Calculated properties

When an H interstitial near where Al2O3 meets the (0001) face of GaN (4.6 Å from interface 2 into the amorphous Al2O3 layer, N-polar GaN(000-1) in contact with a-Al2O3, +1 charge state bonded to 1 O, -1 charge state bonded to 1 Al) is calculated with hybrid DFT (HSE06) (remark: one site in one model; a metastable level; this method missed its lab check; includes rebonding), the vertical charge transition level above the GaN VBM (charge 0 → -1) is 3.26 eV, the Franck-Condon relaxation energy in charge state -1 after the vertical transition from 0 is 2.13 eV and the mass-weighted distortion ΔQ (0/-1) is 4.0 amu^½ Å.